Simulation summary

rhombohedral ordered Ga<sub>0.75</sub>Al<sub>0.25</sub>P<sub>0.25</sub>As<sub>0.75</sub> [R3m, No. 160], -2.4% biaxial strain in the (11-20) plane / r2SCAN meta-GGA / strain energy E<sub>s</sub> 13.88 meV per atom / mean in-plane normal stress in the tension-positive convention -4.276 GPa
Ga2Al3N5 [R3m], -3.6% biaxial strain in the (0001) plane / r2SCAN meta-GGA / strain energy E<sub>s</sub> 47.77 meV per atom / mean in-plane normal stress in the tension-positive convention -20.51 GPa
orthorhombic MoPAs [Cmc2<sub>1</sub>, No. 36], -2.25% biaxial strain in the (001) plane, other dimensions held / MACE-MPA-0 (machine-learned potential) / strain energy E<sub>s</sub> 18.79 meV per atom / mean in-plane normal stress in the tension-positive convention -9.353 GPa
orthorhombic CN [Pnnm, No. 58], -4.5% biaxial strain in the (010) plane / DFT (PBEsol) / strain energy E<sub>s</sub> 86.06 meV per atom / mean in-plane normal stress in the tension-positive convention -52.10 GPa